Simulation summary

formula & system & method & remark & result \\
\hline
4H-SiC & interstitial O atom paired with Si-site Mg, lowest-energy structure taken separately for each charge & HSE06 & not checked against measurements & ε(-1/-2) − E_VBM at ΔV/V = -1.5% (hydrostatic) 2.405 eV; ε(-1/-2) − E_VBM at ΔV/V = +1.5% (hydrostatic) 2.377 eV; (-1/-2) charge transition level above the VBM at -2% biaxial strain in the (001) plane 2.666 eV; (-1/-2) charge transition level above the VBM at +2% biaxial strain in the (001) plane 2.007 eV; ε(-1/-2) − E_VBM for the lowest-energy orientation under [100] uniaxial stress at -1% strain 2.364 eV; ε(-1/-2) − E_VBM for the lowest-energy orientation under [100] uniaxial stress at +1% strain 2.222 eV \\
2H-AlN & Al-site Co, μ_tot(q = 0) = 4 μB, μ_tot(q = -1) = 3 μB & r2SCAN & such values missed their lab check & reorganization energy in charge state 0, from the optimized geometry of charge state -1 0.58 eV; S (q = 0, from the q = -1 geometry) 6.9; effective phonon energy at charge 0, 0/-1 configuration coordinate 75 meV; reorganization energy in charge state -1, from the optimized geometry of charge state 0 0.59 eV; S (q = -1, from the q = 0 geometry) 7.0; effective phonon energy at charge -1, 0/-1 configuration coordinate 74 meV \\
N on Si's site with added H near the interface of Si4O5N2 on Si(001) & 7.3 Å into the Si from interface 1 & TASK & one site in one model; one charge is only metastable; the same calculation in HSE06 missed its lab check & thermodynamic charge-state transition energy (+2/+1) from the top of the silicon valence band -0.60 eV \\
B2H6 adsorbed on a free-standing hexagonal BN monolayer & 0.74 intact molecules per nm² & r2SCAN+rVV10 & - & surface deformation energy 0.00 eV; deformation energy of the adsorbate 0.00 eV; E_int between the deformed adsorbate and surface -0.23 eV; nonlocal correlation contribution to the adsorption energy (dispersion) -0.14 eV \\